DFT results

## TiThGeO₆ in No. 8
DFT-HSE06 results
calculated band gap: 5.01 eV

## TcMg₂LiN₄ in No. 7
DFT-HSE06 results
calculated band gap: 3.15 eV